First-principles data

LDA gives Ni7Al2Ge2 in No. 187 (remark: doubtful: it includes the strain energy of another functional's geometry) a heat of formation of -0.4 eV/atom.
PBE predicts that BaSrTi2O6 in No. 123 (biaxial ε∥ = -1%, (110) plane) has an average volume per atom of 13 Å³ per atom.
PET-OMat-S (machine-learned potential) predicts that Mg6As3Bi in No. 166 (biaxial ε∥ = +1.5%, (0001) plane) has an average volume per atom of 26 Å³ per atom.
rigid-ion Morse (force field) predicts that SrCaCo2O4 in I4/mmm (-0.75% biaxial strain in the (110) plane) (remark: doubtful: it relaxed to a cell whose proportions differ from the given one's by over 8%) has a strain-induced change in total energy of 0.763 meV/atom and a mean in-plane stress (negative in compression) of -1.262 GPa.
PBEsol gives PtNiCu3 in R3m (+2% biaxial strain in the (0001) plane) an average DOS within approximately ±0.2 eV of the Fermi level of 0.807 states/eV per atom, a spin polarisation in the vicinity of the Fermi level of -44.51 %, a largest local magnetic moment (spin contribution) of 0.425 μB, a strain-induced change in total energy of 11.36 meV/atom and a mean in-plane stress (negative in compression) of 7.099 GPa.
r2SCAN+D3(BJ) predicts that ordered CdS0.5Se0.5 in No. 115 has an average volume per atom of 27 Å³ per atom.
PBEsol gives Pb4Sn2Nb2O13 in No. 44 a heat of formation of -1.9 eV/atom.
When unstrained CaTiO3 (orthorhombic perovskite, Pnma) is measured, the smallest direct gap is 3.5 eV (Gamma-Gamma, approximate). B3LYP gives CaTiO3 in No. 160 (lattice fixed to that of SrTiO3) a calculated direct gap Eg,dir of 4.926 eV.
PBEsol+D3 predicts that Cs2SiF6 in Fm-3m has a conduction-band effective mass of 0.45 mₑ.
PBEsol gives Sc2YAlN4 in Pmmm (at 5 GPa) an a of 3.114 Å, a b-axis length of 4.552 Å, a lattice constant c of 6.250 Å, a calculated density of 4.907 g/cm³, an average distance from each atom to its closest neighbor of 2.157 Å and an average nearest-neighbor distance at the 6-coordinate Y site of 2.316 Å.
PBEsol predicts that HfCoNiSi2 in I-4m2 (-1.5% biaxial strain in the (100) plane) has a total magnetic moment per atom of 0.1 Bohr magnetons per atom.
r2SCAN gives HfZrC2 in P4/mmm an average volume per atom of 13 Å³ per atom.